Simulation summary

* bare Co(0001) surface, surface Co atom (bonded to 9 Co, and to Br of the adsorbate; level with the adsorbate-free surface's top heavy atom; one of 8 alike) beside reacted SiBr4 (split into BrSi (on Co) and 3 × Br (on Co)), at a coverage of 1.19/nm²: r2SCAN ΔSCF on r2SCAN+rVV10 geometries (remark: its lab check passed, but had no case like this; its calibration, in a metal, may not carry over; other products may be lower; about the mean of a spin-split line) EB(Co 2p3/2) (EF = 0, calibrated to one experimental line) 778.27 eV
* gas-phase ion-pair formation e⁻ + MgCp2(NH3) → MgCp2⁻ + NH3⁺ + e⁻: r2SCAN-D4//ωB97X-D3(BJ) (remark: not checked against measurements) thermochemical threshold Eth(0 K) 10.55 eV
* elementary step SiBr2N(CH3)2* → SiBrN(CH3)2* + Br* on the Si-terminated (210) surface of HfSi (cell with b < c < a): rev-vdW-DF2 (remark: this method missed its lab check; a bond is so stretched that an adsorbate may be little more than its pieces; no saddle was found on the path) energy barrier of the proposed pathway from the adsorbed reactant 0.01 eV
* diamond cubic Si, tellurium–selenium complex (Te_Si–Se_Si), charge +1, spin 1/2, about C3v symmetry, nucleus: Te with 3 Si at 2.57 Å, part of the defect, 4.08 Å from the atom with the most spin: PBEsol on HSE06 geometries (remark: probably depends on the cell's size; sensitive to the k-mesh) spin density integrated over the atom's Voronoi cell 0.012 electrons
* amorphous phase of In-Ga-Zn-O with 1:3:6 cation stoichiometry, O atom (bonded to 1 Ga and 2 Zn; 2.77 Å from the defect) at interstitial H (charge +1; as a hydroxyl; nearest metals Zn at 2.3 Å, Zn at 2.4 Å, Ga at 2.5 Å, Zn at 2.6 Å and Ga at 2.7 Å): LAK on r2SCAN geometries (remark: such values missed their lab check; a learned potential made the glass) ¹⁷O QCC (C_Q) 3.71 MHz
* elementary step H2* → 2 H* on the Al-terminated (110) surface of Al3Ta bearing 8.6 preadsorbed Cl per nm², supercell area of 1.4 nm²: harmonic transition-state theory on rev-vdW-DF2 (remark: this method missed its lab check on clean surfaces' barriers; the surface itself rearranges; the layer has a lower arrangement that the search missed; may include a further rebuilding of the surface; the saddle is mainly another motion than the bond's breaking) log10(kf/s⁻¹) at 200 °C 2.4, log10(kf/s⁻¹) at 300 °C 3.9, log10(kf/s⁻¹) at 400 °C 4.9
* clean Al(110) surface after addition of 6.7 O/nm², recoil ejection of O from the surface, 0.90 nm² slab at 0 K, outermost O with 2 bonds to substrate Al, launched at 10.56 eV along the outward normal, single run: r2SCAN molecular dynamics spin moment inside the atomic spheres of the oxygen at 4.95 fs 0.00 μ_B, spin moment inside the atomic spheres of the oxygen at 10.99 fs 0.00 μ_B, spin moment inside the atomic spheres of the oxygen at 19.34 fs 0.34 μ_B, spin moment inside the atomic spheres of the oxygen at 28.22 fs 1.28 μ_B, spin moment inside the atomic spheres of the oxygen at 40.5 fs 1.35 μ_B, spin moment inside the atomic spheres of the oxygen at 54.28 fs 1.38 μ_B
* rs-Zn0.67Mg0.33O with 2.08% Zr and 2.08% charge-compensating vacancies on the cation sites, cell and ions relaxed to zero stress, single Zn30Mg16ZrO48 SQS cell: DFT-PBEsol (remark: not checked against measurements) a-axis length 4.257 Å
* bare Mo(110), O atom (bonded to C, and to 2 Mo of the surface) of intact adsorbed COS, coverage 0.89 per nm²: r2SCAN ΔSCF on r2SCAN+rVV10 geometries (remark: its lab check passed, but had no case like this; partly dissociated, with a bond stretched by over 18%; at best metastable, as a reacted form is lower) EB(O 1s) (EF = 0, calibrated to one experimental line) 531.19 eV
* clean AlN(10-10) surface, C atom (in C2H5; bonded to 2 H and C, and to Al of the surface) of reacted GaEt3 (split into C4H10Ga (on Al and N) and C2H5 (on Al)), at a coverage of 1.08/nm²: PBEsol ΔSCF on r2SCAN+rVV10 geometries (remark: not checked against measurements; other products may be lower) core-level C 1s binding-energy shift relative to C bonded to 2 H, C and Ga in gaseous GaEt3 -1.73 eV
* second intermediate in the aqueous cleavage of the Si-Ge bond of SiH2(GeH3)-GeH3 (a cluster model of SiGe) by F⁻ with NH4⁺, 3 further explicit waters, etchant at 1 mol/L, its parts already together, associative path; at this point: with the bond broken and a new group on the center: B3LYP-D4/C-PCM Si–Ge distance to the leaving group 3.568 Å, new Si–F bond length 1.679 Å, new bond–leaving group bond angle 162 deg
* two-dimensional MoS2 monolayer, one impact of a neutral 5 eV O atom, perpendicular impact 0.1 Å from the topmost Mo atom, incidence line passing top-layer S atoms at 1.77 Å and 1.80 Å, substrate T = 0 K, depth referenced to the highest host atom, negative values above it: r2SCAN molecular dynamics (remark: the total energy wasn't well conserved; one trajectory, not a mean) projectile KE after 73.6 fs 0.65 eV, projectile KE after 94.7 fs 0.54 eV, projectile KE after 220 fs 0.84 eV, projectile KE after 303 fs 0.26 eV, projectile KE after 410.3 fs 0.05 eV, projectile KE after 564.8 fs 0.41 eV
* diffusion of the pair of substitutional W and a vacancy on Si sites along the (112)[1-10] symmetric tilt grain boundary in C11b MoSi2: DFT-PBEsol (remark: not checked against measurements; the defect's lowest form includes an antisite, and might come apart) defect segregation energy with respect to bulk MoSi2 (negative = bound) -2.77 eV
* an extra W atom in phosphosilicate glass with one P to eight Si, charge 0, mean over cells' lowest sites: PBEsol on r2SCAN geometries (remark: not checked against measurements; the glass is a bond-switching model) solution energy relative to bulk W 2.91 eV, solution energy with a gas-phase W atom as reference -6.24 eV
* the reactant complex of the gas-phase oxidative addition CoCl2 + HI → CoHCl2I, quartet: ωB97X-D3(BJ) molar entropy at 298 K and 1 bar referenced to the isolated reactants -102.5 J/(mol K), Σq_Hirshfeld (atoms of reactant 1) -0.27 e, spin density summed over the first reactant's atoms 2.92
* zinc blende AlN with Be on 16.7% of the cation sites and Ti on 16.7% of the cation sites, stress-free, one quasi-random Al32Be8Ti8N48 cell: DFT (LDA) (remark: not checked against measurements) total energy relative to the wurtzite structure 42.4 meV per formula unit
* clean GaAs(110) surface, C atom (bonded to 2 H, O and C; one of 4 alike) of intact adsorbed Si(OEt)4, at a coverage of 0.74/nm²: r2SCAN on r2SCAN+rVV10 geometries (remark: less sure, as electrons probably drifted into a level that the hole pulls down) final-state partial charge on C from Bader analysis, including the charge of the core hole -0.62 e, Bader electron gain ΔN of the adsorbate in response to core ionization (overestimates the transferred charge) 0.18
* a-InGaZnO4 with OH (reconstructed) + 3.4 HF nm⁻², recoil ejection of Zn from the surface, kick along the outward normal to Zn, 3 Zn-O and 1 Zn-F bonds to the surface, 1.29 Å below the highest atom, 1.16 nm² cell at 0 K: RPBE on r2SCAN geometries (remark: not checked against measurements; a learned potential made the glass) unrelaxed removal energy of neutral Zn (all atoms fixed) 6.85 eV
* gaseous CoEt(CO)4, name: tetracarbonyl(ethyl)cobalt: r2SCAN-D4//ωB97X-D3(BJ) (remark: not checked against measurements; the double hybrid and the other functionals disagree) IE_v 8.59 eV, AIE 8.02 eV, adiabatic EA with rearrangement of the anion 1.44 eV
* transition state of the gas-phase ligand exchange Rh(hfac)(CO)2 + SiH2Cl2 → RhH(CO)2 + SiHCl2OC(CF3)(CHC(CF3)(O)), singlet path; hfac: hexafluoroacetylacetonate: ωB97X-D3(BJ) Rh···O separation in the bond undergoing cleavage 2.15 Å, Mayer bond order of the scissile rhodium–oxygen bond 0.21, Si···H separation in the bond undergoing cleavage 1.67 Å, Mayer bond order of the scissile silicon–hydrogen bond 0.44, forming Rh–H bond length 1.68 Å, Mayer bond order of the forming Rh-H bond 0.47
* amorphous In-Zn-O with In:Zn = 2:1, In atom (bonded to 6 O at 2.07 to 2.38 Å) (the higher in coupling of 2 such), melt-quench model no. 7, without defects: r2SCAN with semicore states (remark: such values missed their lab check, which had only other elements; a learned potential made the glass; the sign means little, as η is near 1) C_Q (e²qQ/h) of ¹¹⁵In 258 MHz
* WCl5 adsorbate on tetragonal WSi2(112) (Si termination) precovered with CH3 at 4.8 nm⁻², supercell area of 1.24 nm²: rev-vdW-DF2 (remark: an adsorbed state may be short-lived) q_ads (Bader) -0.37 e, change in work function due to adsorption 1.19 eV, maximum harmonic vibrational wavenumber of the adsorbate 388 cm^-1
* wurtzite GaN (P63mc), Ca on Ga's site next to Si on Ga's site, charge +1, spin 1/2, about C1 symmetry, nucleus: N with 4 Ga at 1.93 to 1.96 Å, 2.89 Å from the atom with the most spin: hybrid DFT (HSE06) ¹⁴N isotropic hyperfine coupling constant 4.10 MHz, dipolar hyperfine coupling T of ¹⁴N (A∥ = A_iso + 2T) 3.45 MHz, ¹⁴N quadrupole coupling constant e²qQ/h 0.25 MHz, asymmetry parameter η 0.44, spin density integrated over the atom's Voronoi cell 0.061 electrons, s-projected spin magnetization within the atom's PAW sphere 0.002 electrons
* amorphous In-Ga-Zn oxide (In:Ga:Zn = 2:1:2), In atom (bonded to 6 O at 2.12 to 2.32 Å), defect-free, quenched sample 7: r2SCAN with semicore states (remark: such values missed their lab check, which had only other elements; a learned potential made the glass) C_Q (e²qQ/h) of ¹¹⁵In 95 MHz